{"compound": "monoclinic lanthanum orthoantimonate (LaSbO4)", "space_group": "C2/c", "method": "HISS", "calculated Eg [eV]": 5.2}
{"compound": "cubic ScAuZnIn", "space_group": "F-43m", "system": "(110) surface, 9.4 Å film", "method": "optB88-vdW", "work function φ [eV]": 4.4}
{"compound": "rhombohedral CaLa2CrO6", "space_group": "R-3", "system": "aluminum dopant on a chromium site, 1 in 4", "method": "r2SCAN meta-GGA", "spin polarization near EF [%]": 99.72, "net spin magnetisation per cell [μ_B]": 5, "largest on-site spin moment [μ_B]": 1.524}
{"compound": "trigonal AuAg2In", "space_group": "P-3m1", "method": "DFT (PBEsol)", "V/N [A^3/atom]": 18}
{"compound": "orthorhombic Ca2AgN", "space_group": "Cmcm", "system": "(001) surface, 7.3 Å film", "method": "vdW-DF-C09", "remark": "doubtful", "work function φ [eV]": 2.2}
{"compound": "hexagonal Zr3RhCo2Ga3", "space_group": "P-62m", "system": "(10-10) surface, 18.0 Å film", "method": "HSEsol", "remark": "doubtful: it includes the strain energy of another functional's geometry", "surface energy σ [J/m2]": 2.4}
{"compound": "monoclinic In2Al5As5Sb2", "space_group": "Cm", "system": "gallium dopant on an indium site (site 2 of 2), 1 in 6", "method": "HSE06 hybrid DFT", "remark": "doubtful: it includes the strain energy of another functional's geometry", "substitution energy [eV]": -0.2}
{"compound": "monoclinic ordered Hf0.125Zr0.875N", "space_group": "C2/m", "system": "fluorine dopant on a nitrogen site (site 4 of 4), 1 in 24", "method": "DFT (PBEsol)", "density of states N(E) averaged over approximately EF ± 0.4 eV [states/eV per atom]": 0.332}
{"compound": "rhombohedral ordered Cd0.5Hg0.5Se0.75Te0.25", "space_group": "R3m", "system": "antimony dopant on a tellurium site, 1 in 4", "method": "r2SCAN meta-GGA", "remark": "doubtful: the moment doesn't fit the electron count, so bands are partly filled on this k-mesh", "net spin magnetisation per cell [μ_B]": 0.637, "largest on-site spin moment [μ_B]": 0.148}
{"compound": "orthorhombic TiCoNi2Al2", "space_group": "Cmmm", "system": "(010) surface, 18.6 Å film", "method": "vdW-DF2", "density of states N(E) averaged over approximately EF ± 0.2 eV [states/eV per atom]": 0.493}
{"compound": "VB2F8", "space_group": "C2/m", "method": "MACE-MPA-0+D3(BJ) (machine-learned potential)", "remark": "doubtful: it relaxed to a cell whose proportions differ from the given one's by over 8%", "bulk modulus K [GPa]": 25}
{"compound": "orthorhombic ScInTe3", "space_group": "Cmc2_1", "method": "r²SCAN+rVV10", "a-axis length [Å]": 4.285, "b-axis length [Å]": 21.82, "unit cell dimension c [Å]": 7.063, "density [g cm⁻³]": 5.458, "mean NN distance [Å]": 2.807, "avg. interlayer spacing [Å]": 10.91}
{"compound": "orthorhombic ScTi3", "space_group": "Pmmn", "system": "(001) surface, 15.7 Å film", "method": "r2SCAN meta-GGA", "work function φ [eV]": 3.4}
{"compound": "rhombohedral Ni2AuSn4", "space_group": "R-3m", "system": "(11-20) surface, 10.5 Å film", "method": "WC", "density of states N(E) averaged over approximately EF ± 0.2 eV [states/eV per atom]": 0.500}
{"compound": "Mo3InS3", "space_group": "P63/m", "system": "(0001) surface, 6.6 Å film", "method": "DFT (PBEsol)", "calculated Eg [eV]": 0.0}
{"compound": "monoclinic Rb2ZrCl4Br2", "space_group": "C2/m", "system": "(010) surface, 10.9 Å film", "method": "rev-vdW-DF2", "ionisation energy [eV]": 7.1}